Calculated properties

TlYTe2 [#160]
functional: r2SCAN+rVV10
CBM effective mass: 0.45 m_e

BeMg3SeS3 [Cm]
functional: GGA-PBEsol
CBM effective mass: 0.27 m_e

K2NaInI4 [#10]
functional: AM05
CBM effective mass: 0.52 m_e

RbCdGaBr6 [P312]
functional: GGA-PBEsol
CBM effective mass: 0.55 m_e

NaKTa2S4 [#164]
functional: TASK
remark: doubtful
CBM effective mass: 0.77 m_e

Ba2Ga2Al2Se7S [#8]
functional: GGA-PBEsol
CBM effective mass: 0.32 m_e

AlNbO4 [I-4m2], started as I-4m2
functional: GGA-PBEsol
remark: doubtful
CBM effective mass: 0.53 m_e

SrPbWO6 [#149]
functional: r²SCAN
CBM effective mass: 0.50 m_e

IrPTe [Pca21]
functional: BEEF-vdW
CBM effective mass: 0.76 m_e

Cs3RbTe2 [P-4m2]
functional: r²SCAN
CBM effective mass: 0.33 m_e

Pb4SSeTe2 [#25]
functional: r²SCAN
remark: doubtful
CBM effective mass: 0.18 m_e

Ba2MgO2I2 [#139]
functional: r²SCAN
CBM effective mass: 1.38 m_e

LiBaSb [#187]
functional: r²SCAN
remark: doubtful
CBM effective mass: 0.20 m_e

PbZnCd2Se2Te2 [#8]
functional: HSE
CBM effective mass: 0.22 m_e

Sr2LuAsO6 [#225]
functional: r²SCAN
CBM effective mass: 0.38 m_e

PbSi4O9 [#5]
functional: GGA-PBEsol
remark: doubtful
CBM effective mass: 1.42 m_e

SrGeS2 [#166]
functional: vdW-DF2
CBM effective mass: 0.30 m_e

LiYSe2 [#156]
functional: HSE
CBM effective mass: 0.77 m_e

BaSrCaAs2 [#36]
functional: GGA-PBEsol
CBM effective mass: 0.35 m_e

TlHF2 [#166]
functional: vdW-DF3-opt2
CBM effective mass: 0.58 m_e

Lu2IClBr4 [#1]
functional: HSE06+D3(BJ)
remark: doubtful
CBM effective mass: 0.77 m_e

CaAl2Te4 [#125]
functional: LDA
CBM effective mass: 0.24 m_e

NaGeAs [#156]
functional: PBEsol+D3
remark: doubtful: the gap is so narrow that the bands may be inverted
CBM effective mass: 0.21 m_e

H2Pb2SOI2 [#8]
functional: rVV10
CBM effective mass: 0.36 m_e